amorphous In-Ga-Zn oxide (In:Ga:Zn = 1:3:2), Zn atom (bonded to 4 O; 2.66 Å from the defect) at interstitial H (charge -1; as a hydroxyl; nearest metals Zn at 2.7 Å, Ga at 2.7 Å, Ga at 2.9 Å, In at 2.9 Å and Ga at 3.2 Å) by r²SCAN (remark: not checked against measurements; a learned potential made the glass; metals trap two of the electrons, and in HSE06 such forms are almost never as stable as charge +1; without the cell's charged background, about 0.2 eV higher per unit of positive charge; with the core hole its sign may differ) -> ΔE_B(Zn 1s, initial state) with respect to the pristine-film Zn average 0.12 eV, initial-state Zn 1s core-level shift (CLS) from the same atom's binding energy in the pristine structure 0.35 eV
a-In–Ga–Zn–O with cation ratio In:Ga:Zn = 3:1:1, Zn atom (bonded to 4 O; 2.84 Å from the defect) at an O vacancy with one H 2.9 Å away (charge -1; as H on metal; the missing O was bonded to 2 In, 1 Ga and 1 Zn; the metals nearest to the vacant site are In at 1.4 Å, Ga at 1.7 Å, In at 2.5 Å, Zn at 2.5 Å and In at 3.6 Å) by r²SCAN (remark: not checked against measurements; a learned potential made the glass; metals trap two of the electrons, and in HSE06 such forms are almost never as stable as charge +1; without the cell's charged background, about 0.2 eV higher per unit of positive charge; with the core hole its sign may differ) -> ΔE_B(Zn 1s, initial state) with respect to the pristine-film Zn average -0.04 eV, initial-state Zn 1s core-level shift (CLS) from the same atom's binding energy in the pristine structure 0.16 eV
amorphous oxide of In and Zn in the atomic ratio 1:3, Zn atom (bonded to 4 O; 1.95 Å from the defect) at an O vacancy (charge +2; the missing O was bonded to 1 In and 4 Zn; nearest metals Zn at 2.0 Å, Zn at 2.1 Å, Zn at 2.3 Å, In at 2.4 Å and Zn at 3.0 Å) by r²SCAN (remark: not checked against measurements; a learned potential made the glass; includes a lasting rearrangement of the glass; without the cell's charged background, about 0.2 eV higher per unit of positive charge; with the core hole its sign may differ) -> ΔE_B(Zn 1s, initial state) with respect to the pristine-film Zn average 0.26 eV, initial-state Zn 1s core-level shift (CLS) from the same atom's binding energy in the pristine structure -0.05 eV
amorphous oxide of In and Zn in the atomic ratio 2:1, Zn atom (bonded to 4 O; 2.36 Å from the defect) at interstitial H (charge +1; as a hydroxyl; nearest metals Zn at 2.4 Å, In at 2.8 Å, In at 2.8 Å, In at 2.9 Å and In at 3.2 Å) by r²SCAN (remark: not checked against measurements; a learned potential made the glass; without the cell's charged background, about 0.2 eV higher per unit of positive charge; with the core hole its sign may differ) -> ΔE_B(Zn 1s, initial state) with respect to the pristine-film Zn average 0.20 eV, initial-state Zn 1s core-level shift (CLS) from the same atom's binding energy in the pristine structure 0.09 eV
amorphous oxide of Ga and Zn in the atomic ratio 1:5, Zn atom (bonded to 4 O; 3.28 Å from the defect) at interstitial H (charge +1; as a hydroxyl; nearest metals Zn at 2.3 Å, Zn at 2.5 Å, Zn at 2.5 Å, Zn at 2.6 Å and Zn at 2.7 Å) by r²SCAN (remark: not checked against measurements; a learned potential made the glass; without the cell's charged background, about 0.2 eV higher per unit of positive charge; with the core hole its sign may differ) -> ΔE_B(Zn 1s, initial state) with respect to the pristine-film Zn average 0.22 eV, initial-state Zn 1s core-level shift (CLS) from the same atom's binding energy in the pristine structure 0.10 eV
a-In–Ga–Zn–O with cation ratio In:Ga:Zn = 1:1:2, Zn atom (bonded to 4 O; 3.86 Å from the defect) at an O vacancy holding one H (charge -1; as H on metal; the missing O was bonded to 2 In and 2 Zn; nearest metals Zn at 1.9 Å, In at 2.1 Å, Zn at 2.7 Å, In at 3.0 Å and Ga at 3.2 Å) by r²SCAN (remark: not checked against measurements; a learned potential made the glass; metals trap two of the electrons, and in HSE06 such forms are almost never as stable as charge +1; without the cell's charged background, about 0.2 eV higher per unit of positive charge; with the core hole its sign may differ) -> ΔE_B(Zn 1s, initial state) with respect to the pristine-film Zn average 0.26 eV, initial-state Zn 1s core-level shift (CLS) from the same atom's binding energy in the pristine structure 0.06 eV
amorphous In-Ga-Zn oxide (In:Ga:Zn = 5:1:3), Zn atom (bonded to 4 O; 2.16 Å from the defect) at an O vacancy (charge +2; the missing O was bonded to 1 In and 3 Zn; nearest metals Zn at 2.2 Å, In at 2.2 Å, Zn at 2.3 Å, Zn at 2.3 Å and In at 2.8 Å) by r²SCAN (remark: not checked against measurements; a learned potential made the glass; without the cell's charged background, about 0.2 eV higher per unit of positive charge; with the core hole its sign may differ) -> ΔE_B(Zn 1s, initial state) with respect to the pristine-film Zn average 0.63 eV, initial-state Zn 1s core-level shift (CLS) from the same atom's binding energy in the pristine structure 0.22 eV
amorphous Ga-Zn oxide (Ga:Zn = 2:1), Zn atom (bonded to 3 O; to 4 O without the defect; 1.66 Å from the defect) at an O vacancy (charge 0; the missing O was bonded to 2 Ga and 1 Zn; nearest metals Ga at 1.4 Å, Zn at 1.7 Å, Ga at 1.8 Å, Zn at 3.3 Å and Ga at 3.5 Å) by r²SCAN (remark: not checked against measurements; a learned potential made the glass; with the core hole its sign may differ) -> ΔE_B(Zn 1s, initial state) with respect to the pristine-film Zn average 0.47 eV, initial-state Zn 1s core-level shift (CLS) from the same atom's binding energy in the pristine structure 0.93 eV
amorphous oxide of In and Zn in the atomic ratio 1:5, Zn atom (bonded to 4 O; 1.70 Å from the defect) at an O vacancy (charge +2; the missing O was bonded to 4 Zn; nearest metals Zn at 1.7 Å, Zn at 2.4 Å, Zn at 2.7 Å, Zn at 2.9 Å and In at 3.1 Å) by r²SCAN (remark: not checked against measurements; a learned potential made the glass; includes a lasting rearrangement of the glass; without the cell's charged background, about 0.2 eV higher per unit of positive charge; with the core hole its sign may differ) -> ΔE_B(Zn 1s, initial state) with respect to the pristine-film Zn average 0.39 eV, initial-state Zn 1s core-level shift (CLS) from the same atom's binding energy in the pristine structure 0.57 eV
a-In–Ga–Zn–O with cation ratio In:Ga:Zn = 1:4:1, Zn atom (bonded to 4 O; 2.87 Å from the defect) at interstitial H (charge +1; as a hydroxyl; nearest metals Ga at 2.4 Å, Ga at 2.4 Å, Ga at 2.8 Å, Zn at 2.9 Å and Ga at 3.0 Å) by r²SCAN (remark: not checked against measurements; a learned potential made the glass; without the cell's charged background, about 0.2 eV higher per unit of positive charge; with the core hole its sign may differ) -> ΔE_B(Zn 1s, initial state) with respect to the pristine-film Zn average 0.12 eV, initial-state Zn 1s core-level shift (CLS) from the same atom's binding energy in the pristine structure 0.04 eV
a-In–Ga–Zn–O with cation ratio In:Ga:Zn = 3:2:1, Zn atom (with a share of the trapped electrons; neighbours O at 1.91, 1.97 and 2.06 Å; nearest metal Ga at 2.52 Å; 2.91 Å from the defect) at interstitial H (charge -1; as a hydroxyl; nearest metals Ga at 2.4 Å, In at 2.8 Å, Zn at 2.9 Å, Zn at 3.0 Å and Ga at 3.6 Å) by r²SCAN (remark: not checked against measurements; a learned potential made the glass; it may ionize in a larger cell; metals trap two of the electrons, and in HSE06 such forms are almost never as stable as charge +1; includes a lasting rearrangement of the glass; without the cell's charged background, about 0.2 eV higher per unit of positive charge; with the core hole its sign may differ) -> ΔE_B(Zn 1s, initial state) with respect to the pristine-film Zn average 0.46 eV, initial-state Zn 1s core-level shift (CLS) from the same atom's binding energy in the pristine structure 0.25 eV
amorphous oxide of Ga and Zn in the atomic ratio 1:2, Zn atom (bonded to 5 O; 3.16 Å from the defect) at an O vacancy holding one H (charge -1; as H on metal; the missing O was bonded to 1 Ga and 3 Zn; nearest metals Zn at 1.3 Å, Ga at 1.7 Å, Zn at 2.0 Å, Zn at 2.1 Å and Zn at 3.2 Å) by r²SCAN (remark: not checked against measurements; a learned potential made the glass; it may ionize in a larger cell; metals trap two of the electrons, and in HSE06 such forms are almost never as stable as charge +1; without the cell's charged background, about 0.2 eV higher per unit of positive charge; with the core hole its sign may differ) -> ΔE_B(Zn 1s, initial state) with respect to the pristine-film Zn average -0.43 eV, initial-state Zn 1s core-level shift (CLS) from the same atom's binding energy in the pristine structure 0.10 eV